DFT results

crystal & symmetry & functional & energy of formation [eV per atom] & experiment \\
\hline
TeO$_3$ (tellurium(VI) oxide) & R-3 & PBE & -0.78 & TeO3 (R-3c): formation enthalpy = -352 kJ/mol \\
V$_3$ReOs$_4$Si & R-3 & r2SCAN & -0.34 & - \\
LiFe$_2$Co$_4$Al & P4/mmm & r2SCAN & -0.10 & - \\
TaV$_2$C$_2$ & Cmcm & r2SCAN & -0.49 & - \\
WB$_{12}$ (tungsten dodecaboride) & Fm-3m & PBE & 0.21 & - \\
LuHfIr & P4/nmm & PBE & -0.68 & - \\
Mn$_4$Co$_3$GaC & I4mm & r2SCAN & -0.12 & - \\
Cs$_2$CuO$_3$ & C2/m & r2SCAN & -0.89 & - \\
RbPrTe$_2$ & R-3m & PBE & -1.41 & - \\
ScCoSi & Pnma & r2SCAN & -0.79 & - \\
K$_4$TiMn$_2$Sb$_4$ & I-42m & r2SCAN+rVV10 & -0.53 & - \\
KBiO2 & R-3m & r2SCAN+rVV10 & -1.43 & - \\
Pr$_2$Zn$_6$Ge$_3$ & P-62m & r2SCAN & -0.49 & - \\
Li$_2$ZrS$_3$ & C2/c & PBE & -1.51 & - \\
Mg$_2$MoO$_4$Br$_2$ & P4$_2$/mmc & PBE & -2.02 & - \\
CaH4B2O6 & C2/c & r2SCAN+rVV10 & -2.11 & - \\